Calculated properties

Task: estimate the HSE result for CdZn2In2O6 [R3m] (at 5 GPa).
Answer: lattice parameter a 3.414 Å, cell parameter along the c axis 42.61 Å, ρ_calc 6.589 g/cm^3, mean nearest-neighbour (NN) spacing 2.022 Å, shortest bond length from O to its first coordination sphere 1.921 Å and maximum first-shell O–neighbour separation r_max 2.163 Å

Q: What does r²SCAN give for PtHfSi [Pnma]?
A: The bulk modulus K is 208 GPa.

Q: What does PET-OMat-S (machine-learned potential) give for C49 titanium disilicide [Cmcm] (+3% uniaxial strain along [001])?
A: The energy relative to the unstrained structure is 8.495 meV atom⁻¹ and the uniaxial stress (tension positive) is 6.286 GPa.

Task: estimate the GGA-PBEsol result for Sc4S2TeSeH4 [C2/m].
Answer: bulk modulus K 100 GPa

Q: What does BEEF-vdW give for InAuTi4C2 [P-6m2]?
A: The ΔE_f is -0.65 eV atom⁻¹.

Q: What does HSE give for SrRuTeO6 [P312] (-0.8% uniaxial strain along [0001])?
A: The mean ε_trans is 0.121 %.

Task: estimate the HSE06+D3(BJ) result for InBiSb2S6 [Cm] (at 4 GPa).
Answer: calculated energy band gap 1.08 eV

Task: estimate the rev-vdW-DF2 result for TaNbPt2Zn8 [C2/m] (remark: doubtful: it includes the strain energy of another functional's geometry).
Answer: ΔE_f -0.09 eV atom⁻¹

Q: What does GGA-PBEsol give for Be2BaPAs [I4mm]?
A: The Hill shear modulus is 45.23 GPa, the Hill-averaged Young's modulus is 111.1 GPa, the C11 is 148.9 GPa, the C12 is 20.96 GPa, the C13 is 40.93 GPa and the C33 is 112.1 GPa.

Q: What does HSE give for Al5As2Sb3 [R-3m] (-3% biaxial strain in the (11-20) plane, other dimensions held)?
A: The calculated energy band gap is 0.00 eV.

Task: estimate the r²SCAN result for Sc2OS [R-3m].
Answer: electronic DOS in a window of about ±0.2 eV centered on the Fermi energy 0.194 states/eV per atom and mean Fermi velocity ⟨v_F⟩ 2.668 10⁵ m/s

Q: What does r²SCAN give for WZr5 [C2/m]?
A: The V/N is 21.9 Å3/atom.

Task: estimate the HSE result for Ba2SbH [P4/nmm] (remark: doubtful: it includes the strain energy of another functional's geometry).
Answer: ΔE_f -1.03 eV atom⁻¹

Task: estimate the r²SCAN result for Cu2Pd3Ge [Cmmm] (-3% uniaxial strain along [010], other dimensions held).
Answer: mean nearest-neighbour (NN) spacing 2.559 Å, shortest bond length from Ge to its first coordination sphere 2.541 Å and maximum first-shell Ge–neighbour separation r_max 2.826 Å

Q: What does GGA-PBEsol give for cubic CaZrF6 [Fm-3m] (+2.4% biaxial strain in the (001) plane, other dimensions held)?
A: The total (electronic + ionic) dielectric constant is 6.3.

Task: estimate the HSE result for Cu2PtLiTi8 [C2/m].
Answer: calculated energy band gap 0.00 eV